First-principles data

crystal	case	functional	remark	result
the reaction Nb(CH3)3Cl2* → Nb(CH3)2Cl2* + CH3* on Si-terminated NbSi2(10-12) precovered with 7.8 Cl per nm²	1.53 nm² cell	harmonic transition-state theory on rev-vdW-DF2	this method missed its lab check on clean surfaces' barriers; the layer has a lower arrangement that the search missed; the surface itself rearranges; any barrier to entering the layer is left out; DFT didn't follow the whole path; may be too fast, as any rise to the separated fragments isn't counted	log10 of the reactive sticking coefficient at 300 °C, neglecting site blocking by the layer -6.2
methylated silica glass (SiCOH) with three Si atoms per methyl group (simulation cell Si₃₀C₁₀O₅₅H₃₀)	reaction Si-O + HBr → Si-Br + H-O of one molecule with one Si-O bond, for one representative 1.63 Å Si–O bond, attacked Si coordinated by 3 O and 1 C, leaving O by 2 Si, Si–O–Si angle 144°	r²SCAN+rVV10	not checked against measurements; the glass is a bond-switching model	initial-state energy (molecule next to the bond) referenced to the free gas and the bare glass 0.00 eV
hydrolysis of the Si-Si bond in Si(SiH₃)(OH)₂-SiH₃ (a cluster model of silicon) in aqueous solution	1 further explicit water, in pure water, an alternative to the lowest path found, direct path with no adduct	LC-ωPBE-D3(BJ)/SMD//B3LYP-D4	this method missed its lab check	activation free energy at 25 °C (largest rise from the reactants or any earlier minimum) 131.7 kJ/mol
hydroxylated α-Al₂O₃ (0001) slab with 15.3 bridging OH per square nanometre	one impact of a neutral 25 eV Ar atom, at normal incidence onto a 0 K slab, aimed 0.1 Å from the highest Al, flight line 1.63 Å from H (height 0.8 Å above the top) and 1.67 Å from H (height 0.8 Å above the top)	r²SCAN molecular dynamics	not checked against measurements; one trajectory, not a mean	residual broken-bond count in the slab 0.00
sphalerite-type CdTe	Cd-site Mn (Mn_Cd)	r²SCAN+rVV10	-	shortest Mn–Te separation, defect charge 0 2.74 angstrom; off-center distance of the Mn dopant, charge state 0 0.05 angstrom
amorphous In-Ga oxide (In:Ga = 1:5)	O atom (bonded to 3 Ga; 3.18 Å from the defect) at an O vacancy (charge +2; the missing O was bonded to 3 Ga; nearest metals Ga at 2.1 Å, Ga at 2.5 Å, Ga at 2.8 Å, Ga at 3.1 Å and Ga at 3.2 Å)	DFT (r2SCAN)	such values missed their lab check; a learned potential made the glass	¹⁷O quadrupolar coupling constant C_Q 5.30 MHz; quadrupolar asymmetry parameter ηQ 0.46
In₂O₃ with an amorphous structure	reaction In-O + H2S → In-SH + H-O of one molecule with one In-O bond, one typical site with d(In–O) = 2.1 Å, CN(attacked In) = 5 O, CN(leaving O) = 4 In, ∠In–O–In = 99°, 106° and 126° to this bond	r²SCAN on r²SCAN+rVV10 geometries	barely checked against measurements; a learned potential made the glass; other bonds change too; probably about 0.2 eV too low, to judge by coupled cluster on molecules; the search is unsure in glasses with a metal; includes a lasting rearrangement of the glass	reaction barrier measured from the free molecule and the empty glass 4.33 eV
clean Si(100)-p(2×2) with buckled dimers	surface Si atom (bonded to 3 Si, and to Ti of the adsorbate; 0.2 Å below the adsorbate-free surface's top heavy atom) beside the adsorbed product of the step Ti(NMe2)4 → Ti(NMe2)3* + NMe2*, surface coverage 0.85 nm⁻²	r²SCAN ΔSCF on r²SCAN+rVV10 geometries	its lab check passed, but had no case like this; the product may have lower forms	Si 2p3/2 BE (vs. E_vac of the adsorbate-free surface, one-point calibration to experiment) 103.84 eV; ΔEB(Si 2p3/2) relative to the substrate line -0.41 eV; Si 2p3/2 CLS in the initial-state approximation, relative to the substrate peak -0.37 eV; Si 2p3/2 final-state shift vs. the substrate line -0.04 eV
amorphous ZrO2 on amorphous Al2O3	O atom (bonded to 3 Al at 1.78 to 1.95 Å; 2.8 Å from the defect's centre; 2.8 Å into the amorphous Al2O3 from the interface) at an O vacancy (charge 0; 4.2 Å into the amorphous Al2O3 from the interface) in a stack	hybrid DFT (HSE06)	one small model of the interface	net charge on O from ground-state IAO population analysis -0.88 e
non-crystalline In–Ga–Zn oxide with [In]:[Ga]:[Zn] = 1:2:1	O atom (neighbours Zn at 1.93 Å (which has 4 O), Ga at 1.96 Å (4 O), In at 2.14 Å (5 O), In at 2.58 Å (6 O); 2.04 Å from the defect) at an O vacancy with one H 3.9 Å away (charge -1; as H on metal; the missing O was bonded to 1 In, 2 Ga and 1 Zn; the metals nearest to the vacant site are Ga at 1.8 Å, In at 2.0 Å, In at 2.2 Å, Zn at 2.5 Å and In at 3.2 Å)	LAK on r²SCAN geometries	such values missed their lab check; a learned potential made the glass; the structure isn't a minimum in HSE06; metals trap two of the electrons, and in HSE06 such forms are almost never as stable as charge +1	¹⁷O quadrupolar coupling constant C_Q 3.41 MHz; quadrupolar asymmetry parameter ηQ 0.70
aqueous cleavage of the B-O bond of B(OH)F-OSi(OH)3 (a cluster model of borosilicate glass) by HO2⁻ (keeping its O-O bond)	3 additional explicit water molecules, 1 M etchant, associative mechanism	PBE0-D3(BJ)/SMD//B3LYP-D4	this method missed its lab check	activation free energy at 25 °C (largest rise from the reactants or any earlier minimum) 82.5 kJ/mol; log10 of the per-bond transition state theory rate in s⁻¹ at 25 °C in 1 M etchant -1.7
m-HfO₂	complex formed by O-site C and Hf-site Zr (C_O–Zr_Hf), charge +3, spin 1/2, on the O site with 3 Hf at a mean 2.08 Å, about C1 symmetry, nucleus: O with 1 C at 1.38 Å, 1 Hf at 2.19 Å and 1 Zr at 2.22 Å, 1.38 Å from the atom with the most spin	hybrid DFT (HSE06)	-	¹⁷O principal hyperfine coupling constant (smallest in magnitude) 5.91 MHz; intermediate-magnitude principal value of the ¹⁷O hyperfine tensor 7.69 MHz; principal component of A(¹⁷O) with the largest absolute value -49.1 MHz; core-polarisation term of the isotropic ¹⁷O HFCC 14.2 MHz